Simulation summary

At the HSE06 level, the N–Cu complex (N_O–Cu_Zn) in wurtzite zinc oxide (remark: the host may rearrange around N_O(+3)) shows a binding energy Eb (> 0 is attractive) for Fermi level at the valence band maximum of 0.83 eV.
At the r²SCAN level, the (001) surface of Ruddlesden–Popper Sr3Ti2O7 (space group I4/mmm) (ending in O over Sr, from the bulk band edges) shows an IP of 4.0 eV.
According to r²SCAN, the (10-10) surface plane of BiHfO6Sb (space group No. 163) (terminated by Sb (out of HfSb), with half a layer of O, half a layer of O, Hf (out of HfSb) and Bi2O4 beneath) has a surface energy of 1.3 J m-2.
According to r2SCAN+rVV10 with HSE06 band edges, Li on Sr's site in SrSeO3 (space group P21/c) (remark: further charges may be stable) has a number of unpaired electrons (q = 0) of 1 and a number of unpaired electrons (q = -1) of 0.00.